compound & symmetry & case & method & remark & result & experiment \\
\hline
K$_{2}$TaSbO$_{6}$ & Fm$\bar{3}$m, no. 225 & - & DFT-PBEsol & doubtful & harmonic mean of the directional hole effective masses 1.327 m0 & - \\
ZnTiWO$_{6}$ & Cm, no. 8 & +1% uniaxial strain parallel to [100] & DFT (LDA) & doubtful & harmonic mean of the directional hole effective masses 1.774 m0 & - \\
Pb2ZrHfO6 & P4/mmm & - & DFT-PBEsol & doubtful & harmonic mean of the directional hole effective masses 1.610 m0 & - \\
Sc$_{4}$In$_{3}$N$_{7}$ & R3m, no. 160 & - & DFT-PBE & - & harmonic mean of the directional hole effective masses 0.430 m0; energy measured from that of the R$\bar{3}$m ordering with an unlike-pair fraction of 14% 8.301 meV atom⁻¹ & - \\
rhombohedral potassium niobium oxide & R3m, no. 160 & - & SCAN & doubtful & harmonic mean of the directional hole effective masses 1.700 m0 & - \\
Ba2ZrSnO6 & P4/mmm & - & DFT-PBE & doubtful & harmonic mean of the directional hole effective masses 1.127 m0 & - \\
SrHCl (strontium hydride chloride) & P6$_{3}$/mmc, no. 194 & - & RPBE & doubtful & harmonic mean of the directional hole effective masses 0.999 m0 & - \\
ordered In$_{1.5}$Al$_{0.5}$O$_{3}$ & Cm, no. 8 & - & DFT-PBE & - & harmonic mean of the directional hole effective masses 1.555 m0 & - \\
GeSi$_{2}$N$_{4}$ & Pm, no. 6 & +1.6% uniaxial strain parallel to [001] & PBE+D3 & - & harmonic mean of the directional hole effective masses 1.159 m0 & - \\
Sb$_{2}$Se$_{3}$ (antimony triselenide) & Pnma, no. 62 & -3% uniaxial strain parallel to [001] & PBE+D3(BJ) & - & harmonic mean of the directional hole effective masses 0.350 m0; energy relative to the unstrained structure 3.719 meV atom⁻¹; σ$_{uniaxial}$ (tensile > 0) -1.482 GPa & - \\
Ga$_{5}$NP$_{3}$As & Imm2, no. 44 & - & AM05 & - & harmonic mean of the directional hole effective masses 0.159 m0 & - \\
dolomite-type MgCdC2O6 & R-3 & - & PBE+D3(BJ) & doubtful & harmonic mean of the directional hole effective masses 2.923 m0 & - \\
Hf2ZrTiO8 & Cmm2 & -2% uniaxial strain along [100] & MS2 & - & harmonic mean of the directional hole effective masses 1.960 m0 & - \\
CdMgSSe & P3m1, no. 156 & - & PBE+D3(BJ) & - & harmonic mean of the directional hole effective masses 0.410 m0 & - \\
Ba$_{3}$SrSn$_{2}$O$_{8}$ & Amm2, no. 38 & - & DFT-r2SCAN & doubtful & harmonic mean of the directional hole effective masses 1.506 m0 & - \\
TiGe$_{2}$O$_{6}$ & C2, no. 5 & -3% uniaxial strain parallel to [001] & optB88-vdW & doubtful & harmonic mean of the directional hole effective masses 3.485 m0 & - \\
ordered W$_{0.75}$Mo$_{0.25}$O$_{3}$ & P4, no. 75 & - & PW91+U & doubtful & harmonic mean of the directional hole effective masses 2.511 m0 & - \\
Mo$_{4}$S$_{6}$SeTe & Pm, no. 6 & - & DFT (LDA) & - & harmonic mean of the directional hole effective masses 0.888 m0 & - \\
Al$_{4}$HfTiO$_{10}$ & Amm2, no. 38 & biaxially strained by +2.4% in the (001) plane & DFT-r2SCAN & - & harmonic mean of the directional hole effective masses 1.170 m0 & - \\
Pb5S3Te2 & R-3m & - & DFT-PBE & doubtful & harmonic mean of the directional hole effective masses 0.134 m0 & - \\
Na$_{2}$Pb$_{2}$Cl$_{3}$I$_{3}$ & P$\bar{4}$m2, no. 115 & external pressure of 0.5 GPa & DFT (LDA) & - & harmonic mean of the directional hole effective masses 0.483 m0 & - \\
H4NF & P63mc & - & DFT-PBE & doubtful & harmonic mean of the directional hole effective masses 7.455 m0 & - \\
ordered Hf$_{0.5}$Zr$_{0.5}$Cl$_{4}$ & P2, no. 3 & biaxially strained by +1.5% in the (001) plane & GLLB-SC & doubtful & harmonic mean of the directional hole effective masses 2.106 m0 & - \\
S & P3221 & at 4.5 GPa & PBE+D3(BJ) & - & harmonic mean of the directional hole effective masses 0.435 m0 & - \\
Pb$_{5}$Zr$_{3}$Ti$_{2}$O$_{15}$ (PZT 60/40) & R3m, no. 160 & biaxially strained by +2.4% in the (0001) plane & DFT-PBE & doubtful & harmonic mean of the directional hole effective masses 0.883 m0 & - \\
Cs$_{2}$SnCdI$_{6}$ & P4/m, no. 83 & biaxially strained by +1.5% in the (100) plane & DFT-PBEsol & - & harmonic mean of the directional hole effective masses 0.336 m0 & - \\
orthorhombic silicon diselenide & Ibam, no. 72 & biaxially strained by -0.5% in the (100) plane & DFT (LDA) & - & harmonic mean of the directional hole effective masses 1.102 m0; energy relative to the unstrained structure 0.268 meV atom⁻¹; avg. in-plane stress (+ = tension) -0.329 GPa & - \\
C (carbon) & Fd$\bar{3}$m, no. 227 & (001) biaxial strain, ε$_{∥}$ = -1.5%, ε$_{⊥}$ = 0 & GFN1-xTB (tight binding) & - & harmonic mean of the directional hole effective masses 0.413 m0; energy relative to the unstrained structure 10.73 meV atom⁻¹; avg. in-plane stress (+ = tension) -21.21 GPa & C (diamond, Fd-3m): hole mass 1.1 m_e (single crystal, effective mass from Hall data, natural p-type, Hall measurements) \\
Pb$_{2}$TiSnO$_{6}$ & Pmm2, no. 25 & - & DFT-PBEsol & - & harmonic mean of the directional hole effective masses 0.559 m0 & - \\
aragonite-type lead carbonate & - & same cell size and shape as CaCO$_{3}$ & DFT-PBE & - & harmonic mean of the directional hole effective masses 0.730 m0 & - \\
Mg$_{3}$CdHgSSe$_{4}$ & Pm, no. 6 & - & DFT-PBEsol & - & harmonic mean of the directional hole effective masses 0.261 m0 & - \\
ordered W$_{0.5}$Mo$_{0.5}$Te$_{2}$ & P$\bar{6}$m2, no. 187 & - & PBE+SOC & - & harmonic mean of the directional hole effective masses 0.396 m0 & - \\